Simulation summary

PBEsol (partly with r2SCAN force constants) + T-matrix and Boltzmann transport run on GaAs, gallium-site carbon, 1 × 10²⁰ cm⁻³ neutral defects, each with 1 unpaired spin (remark: the same calculation in r2SCAN missed its lab check; leaves out scattering by the defect's spin or reorientation; the change in the bonds probably reaches beyond the atoms calculated; from a small supercell, whose images affect the defect strongly) finished: phonon thermal conductivity degradation (T = 300 K) = 28 %, 300 K thermal resistivity rise due to defects = 11 m K/kW
r2SCAN+rVV10 run on Si(110) covered with adsorbed H, loss peak (mostly the Ge-H stretch of GeH bonded to three Si) in the infrared difference spectrum (after less before, reacting groups only, field normal to the surface, 20 cm-1 line width) of the step H* + H* → H2(g) (at two bonded surface atoms (Si-H and Ge-H)), slab model with a cell area of 1.3 nm² (remark: the product may have lower forms) finished: ν̃_harm = 2063 cm⁻¹
transition-state theory on optB88-vdW//r2SCAN+rVV10 run on methylated amorphous SiO₂ as a model for SiOCH, with 2.8 Si–CH₃ nm⁻² and 1.4 OH nm⁻², reaction O-H* + Ru(tmm)(CO)3 → O-Ru(CO)3(tmm·H)* (Ru(tmm)(CO)3 = tricarbonyl(trimethylenemethane)ruthenium) at a full inhibitor layer of octylphosphonic acid (bound by OctPO3H2 + OH* → PC8H18O3* + H2O; 0.7 per nm²), 1.45 nm² supercell, gas pressure 10 Pa (remark: not checked against measurements; one patch of a glass that a learned potential made; the product can fall back, so it assumes a further step that takes 1 s; the slab may have a lower form; with estimated vibrations) finished: base-10 logarithm of the per-site net rate in s⁻¹ at 150 °C, assuming no competing reactions = -23.3, base-10 logarithm of the per-site net rate in s⁻¹ at 250 °C, assuming no competing reactions = -21.5, base-10 logarithm of the per-site net rate in s⁻¹ at 350 °C, assuming no competing reactions = -20.3
r2SCAN+rVV10 run on a shorted capacitor of polar (Pca21) Hf0.5Zr0.5O2 (111) between Ru(0001) electrodes, 6 cation planes thick, ordered alloy, hcp Ru strained to fit the film, abrupt single-domain model, polarization counted from cubic fluorite, with 1/2 F added for each outermost cation at its top interface, polarized away from the top interface (remark: not checked against measurements) finished: P⊥ (E = 0, mid-film structure, vs. cubic fluorite) = 34.7 μC/cm2, electric flux density at the center of the film = 35.6 μC/cm2, out-of-plane strain at the film center relative to bulk with the same in-plane lattice parameters = -0.1 %, mean out-of-plane polar shift between the cation and anion sublattices in the bulk = 0.17 Å
rev-vdW-DF2 run on B2 adsorbed on Al-terminated Al3Ti(110) (remark: this method missed its lab check) finished: formation energy ΔEf with respect to gaseous BH₃ and H₂ = -1.43 eV
transition-state theory on r2SCAN+rVV10 run on a-Si:H with 10 at.% H (H₁₂Si₁₀₈ model), reaction Si-Si + HF → Si-F + H-Si of one molecule with one Si-Si bond, cleaving one typical 2.36 Å bond, attacked Si 4-fold and leaving Si 4-fold coordinated by Si, angles to the bond at the leaving atom 88°, 102° and 111° (remark: not checked against measurements; a learned potential made the glass; some cells of the glass have a lower form; the highest of 2 saddles; no tunnelling or back reaction) finished: log10 of the reaction rate per bond in s⁻¹ at 400 °C, in equilibrium with the gas at 1 bar = -5.0, log10 of the reaction rate per bond in s⁻¹ at 900 °C, in equilibrium with the gas at 1 bar = 0.0
r2SCAN+rVV10//rev-vdW-DF2 run on the reaction NH3* → NH2* + H* on Mo(321) precovered with 9.0 C per nm², 1.11 nm² cell (remark: not checked against measurements; the surface itself rearranges; the layer rearranges into a higher form than its reference, and a lower one may exist; the search may have missed a lower arrangement of the layer; may include a further rebuilding of the surface) finished: reaction energy for separately adsorbed reactants and products = -0.71 eV
optB88-vdW//rev-vdW-DF2 run on dissociation of cyclo[CCHCH₂CHCHCHCHCH]* into cyclo[CCCH₂CHCHCHCHCH]* and H* on the Si-terminated IrSi(011) surface (axes b < a < c) (remark: the same calculation in rev-vdW-DF2 missed its lab check) finished: ETS − EIS, with the adsorbed reactant as initial state = 0.82 eV